Simulation summary

Zn3In2O6 [R3m] was studied in r²SCAN shifted to the HSE06 gap, where its refractive index at 589 nm (across c) equals 2.11 and its refractive index at 589 nm (along c) equals 2.08. SrLa₂F₈ [Cm] was studied in r²SCAN shifted to the HSE06 gap, where its refractive index at 589 nm (at 28° from c) equals 1.52, its refractive index at 589 nm (at 13° from a) equals 1.55 and its refractive index at 589 nm (along b) equals 1.56. Within r²SCAN shifted to the HSE06 gap, TlCrRuO₆ [P312] is found to have a refractive index at 589 nm (across c) of 4.40 and a refractive index at 589 nm (along c) of 4.17. Within r²SCAN+U shifted to the HSE06 gap, CsMo₂O₃(PO₄)₂ [P2₁/c] is found to have a refractive index at 589 nm (at 21° from c) of 1.87, a refractive index at 589 nm (along b) of 1.89 and a refractive index at 589 nm (at 35° from a) of 1.96. Within r²SCAN+rVV10 shifted to the HSE06 gap, Pb4SnTeS4 [R3m] is found to have a refractive index at 589 nm (across c) of 5.27 and a refractive index at 589 nm (along c) of 5.11. Within r²SCAN shifted to the HSE06 gap, Na₂GaBS₄ [I4̄] is found to have a refractive index at 589 nm (across c) of 2.27 and a refractive index at 589 nm (along c) of 2.21. Within r²SCAN shifted to the HSE06 gap, YAgCdF₆ [P4₂nm] is found to have a refractive index at 589 nm (across c) of 1.51 and a refractive index at 589 nm (along c) of 1.54. Li4Ho3TmS8 [R-3m] was studied in r²SCAN shifted to the HSE06 gap, where its refractive index at 589 nm (across c) equals 2.48 and its refractive index at 589 nm (along c) equals 2.36. Within r²SCAN+rVV10 shifted to the HSE06 gap, Rb2GdErS4 [P-3m1] is found to have a refractive index at 589 nm (across c) of 2.30 and a refractive index at 589 nm (along c) of 2.19. RbHgRhCl₆ [P312] was studied in r²SCAN+rVV10 shifted to the HSE06 gap, where its refractive index at 589 nm (across c) equals 1.95 and its refractive index at 589 nm (along c) equals 1.86. Within r²SCAN shifted to the HSE06 gap, Ra₂NpO₂(PO₄)₂ [C2/m] is found to have a refractive index at 589 nm (along b) of 1.71, a refractive index at 589 nm (nearly perpendicular to the bc plane) of 1.72 and a refractive index at 589 nm (at 3° from c) of 1.77. Ba₃Sr₃Sb₄As₂ [P6̄2m] was studied in r²SCAN+rVV10 shifted to the HSE06 gap, where its refractive index at 589 nm (across c) equals 2.93 and its refractive index at 589 nm (along c) equals 3.60. RbSbCl₆ [C2/c] was studied in r²SCAN+rVV10 shifted to the HSE06 gap, where its refractive index at 589 nm (along b) equals 1.87, its refractive index at 589 nm (nearly perpendicular to the ab plane) equals 1.88 and its refractive index at 589 nm (at 4° from a) equals 1.89. GdYF6 [P-6] was studied in r²SCAN shifted to the HSE06 gap, where its refractive index at 589 nm (across c) equals 1.50 and its refractive index at 589 nm (along c) equals 1.52. K₂OsCl₄F₂ [I4/mmm] was studied in r²SCAN+rVV10 shifted to the HSE06 gap, where its refractive index at 589 nm (across c) equals 1.84 and its refractive index at 589 nm (along c) equals 1.72. RbTiSn2Cl8 [P-1] was studied in r²SCAN+U+rVV10 shifted to the HSE06 gap, where its refractive index at 589 nm (at 41° from b) equals 1.95, its refractive index at 589 nm (at 32° from c) equals 2.02 and its refractive index at 589 nm (at 44° from a) equals 2.07. Within r²SCAN shifted to the HSE06 gap, Na₃TmBi₂S₆ [C2/m] is found to have a refractive index at 589 nm (perpendicular to the ab plane) of 2.66, a refractive index at 589 nm (along a) of 2.95 and a refractive index at 589 nm (along b) of 2.95. Within r²SCAN+rVV10 shifted to the HSE06 gap, C8H9N3O3 [P21] is found to have a refractive index at 589 nm (at 46° from a) of 1.76, a refractive index at 589 nm (along b) of 1.82 and a refractive index at 589 nm (at 42° from c) of 1.88. Eu(HF)(BF₄)₂F [P2₁/m] was studied in r²SCAN shifted to the HSE06 gap, where its refractive index at 589 nm (at 31° from a) equals 1.38, its refractive index at 589 nm (along b) equals 1.40 and its refractive index at 589 nm (at 54° from c) equals 1.40. Sr3Ag2Br8 [C2/m] was studied in r²SCAN+rVV10 shifted to the HSE06 gap, where its refractive index at 589 nm (perpendicular to the bc plane) equals 1.83, its refractive index at 589 nm (along c) equals 1.86 and its refractive index at 589 nm (along b) equals 1.87. Within r²SCAN shifted to the HSE06 gap, La₃CdAlS₇ [P6₃] is found to have a refractive index at 589 nm (across c) of 2.62 and a refractive index at 589 nm (along c) of 2.61. KGdBeF₆ [P2₁/m] was studied in r²SCAN shifted to the HSE06 gap, where its refractive index at 589 nm (at 55° from a) equals 1.43, its refractive index at 589 nm (at 33° from c) equals 1.44 and its refractive index at 589 nm (along b) equals 1.45. KCaP₃O₉ [Pnma] was studied in r²SCAN shifted to the HSE06 gap, where its refractive index at 589 nm (along a) equals 1.51, its refractive index at 589 nm (along b) equals 1.49 and its refractive index at 589 nm (along c) equals 1.50. Tl₂Ca₂US₆ [C2/m] was studied in r²SCAN+rVV10 shifted to the HSE06 gap, where its refractive index at 589 nm (at 5° from a) equals 2.55, its refractive index at 589 nm (along b) equals 2.72 and its refractive index at 589 nm (nearly perpendicular to the ab plane) equals 2.72. MgRh₂IrO₆ [R3] was studied in r²SCAN shifted to the HSE06 gap, where its refractive index at 589 nm (across c) equals 3.20 and its refractive index at 589 nm (along c) equals 2.65. Within r²SCAN+rVV10 shifted to the HSE06 gap, AcAgSeS [R3̄m] is found to have a refractive index at 589 nm (across c) of 2.81 and a refractive index at 589 nm (along c) of 2.71. C30H30N8O6 [P-1] was studied in r²SCAN+rVV10 shifted to the HSE06 gap, where its refractive index at 589 nm (at 19° from b) equals 1.53, its refractive index at 589 nm (at 31° from a) equals 1.87 and its refractive index at 589 nm (at 29° from c) equals 2.23. Within r²SCAN shifted to the HSE06 gap, NaLaCu₂F₈ [I422] is found to have a refractive index at 589 nm (across c) of 1.49 and a refractive index at 589 nm (along c) of 1.52. Within r²SCAN+rVV10 shifted to the HSE06 gap, C₂₀H₁₄Co [P1̄] is found to have a refractive index at 589 nm (at 8° from b) of 1.63, a refractive index at 589 nm (perpendicular to the ab plane) of 1.87 and a refractive index at 589 nm (at 26° from a) of 2.10. Within r²SCAN+rVV10 shifted to the HSE06 gap, C₂₂H₂₄N₆O₁₂Zn₂ [P1̄] is found to have a refractive index at 589 nm (at 24° from a) of 1.53, a refractive index at 589 nm (nearly perpendicular to the ab plane) of 1.84 and a refractive index at 589 nm (at 42° from b) of 1.87. CsTlSnS3 [P-1] was studied in r²SCAN+rVV10 shifted to the HSE06 gap, where its refractive index at 589 nm (at 4° from a) equals 2.31, its refractive index at 589 nm (at 52° from b) equals 2.44 and its refractive index at 589 nm (at 44° from c) equals 2.53. BaAgInP2 [C2/m] was studied in r²SCAN+rVV10 shifted to the HSE06 gap, where its refractive index at 589 nm (along b) equals 3.67, its refractive index at 589 nm (at 22° from a) equals 3.75 and its refractive index at 589 nm (at 13° from c) equals 3.87.